SnGeSe$_{2}$S$_{2}$ [C2] was studied in GGA-PBEsol, where its density equals 4.232 g/cm³, its mean NN distance equals 2.312 Å, its lattice constant a equals 8.130 Å, its unit-cell edge length b equals 9.748 Å, its lattice constant c equals 5.675 Å and its ∠(a, c) of the conventional cell equals 133.8 degrees. Within GGA-PBEsol, AuP$_{2}$I [Pmma] is found to have a density of 6.823 g/cm³, a mean NN distance of 2.457 Å, a lattice constant a of 12.06 Å, a unit-cell edge length b of 3.652 Å, a lattice constant c of 4.264 Å and an average distance between P and its 3 nearest neighbours of 2.326 Å. Al$_{5}$InN$_{6}$ [P31m] was studied in GGA-PBE, where its density equals 4.048 g/cm³, its mean NN distance equals 1.920 Å, its lattice constant a equals 5.542 Å, its lattice constant c equals 5.148 Å, its average distance between In and its 4 nearest neighbours equals 2.160 Å and its average distance between Al and its 4 nearest neighbours equals 1.914 Å. Ta$_{2}$W$_{2}$O$_{11}$ [R$\bar{3}$m] was studied in PBE+D3(BJ), where its density equals 6.336 g/cm³, its mean NN distance equals 1.823 Å, its lattice constant a equals 5.680 Å and its average distance between W and its 4 nearest neighbours equals 1.785 Å. In4P3N [P-43m] was studied in GGA-PBE, where its density equals 4.998 g/cm³, its mean NN distance equals 2.380 Å, its lattice constant a equals 5.730 Å, its average distance between P and its 4 nearest neighbours equals 2.558 Å and its average distance between N and its 4 nearest neighbours equals 2.274 Å. Within GGA-PBEsol, Ge$_{7}$Sn$_{2}$Si [Imm2] is found to have a density of 5.189 g/cm³, a mean NN distance of 2.487 Å, a lattice constant a of 4.116 Å, a unit-cell edge length b of 20.60 Å, a lattice constant c of 5.842 Å and an average distance between Si and its 4 nearest neighbours of 2.517 Å. Within GGA-PBE, Ga$_{8}$P$_{7}$N [Fm$\bar{3}$m] is found to have a density of 5.031 g/cm³, a mean NN distance of 2.462 Å, a lattice constant a of 10.14 Å, an average distance between N and its 6 nearest neighbours of 2.341 Å and an average distance between P and its 6 nearest neighbours of 2.566 Å. Ga$_{10}$AlSbP$_{12}$ [P1] was studied in GGA-PBEsol, where its density equals 4.087 g/cm³, its mean NN distance equals 2.353 Å, its lattice constant a equals 6.729 Å, its unit-cell edge length b equals 7.675 Å, its lattice constant c equals 10.43 Å and its average distance between Al and its 4 nearest neighbours equals 2.372 Å. Within GGA-PBEsol, LuTiB$_{4}$ [Immm] is found to have a density of 7.663 g/cm³, a mean NN distance of 2.018 Å, a lattice constant a of 3.112 Å, a unit-cell edge length b of 5.394 Å, a lattice constant c of 6.870 Å and an average distance between Lu and its 12 nearest neighbours of 2.490 Å. Cs$_{2}$MgZnF$_{6}$ [Fm$\bar{3}$m] was studied in GGA-PBEsol, where its density equals 5.319 g/cm³, its mean NN distance equals 2.256 Å, its lattice constant a equals 8.370 Å, its average distance between Mg and its 6 nearest neighbours equals 2.076 Å and its average distance between Zn and its 6 nearest neighbours equals 2.108 Å. When CaCr2O4 (phase not stated) is measured, the density is 4.8 g/cm³ (pycnometry). Within GGA-PBEsol, spinel calcium chromite is found to have a density of 4.275 g/cm³, a mean NN distance of 2.029 Å, a lattice constant a of 8.647 Å and an average distance between Ca and its 4 nearest neighbours of 2.167 Å. Ag$_{8}$S$_{3}$O [F$\bar{4}$3m] was studied in GGA-PBE, where its density equals 5.457 g/cm³, its mean NN distance equals 2.251 Å, its lattice constant a equals 10.59 Å, its average distance between O and its 4 nearest neighbours equals 2.167 Å and its average distance between S and its 4 nearest neighbours equals 2.334 Å.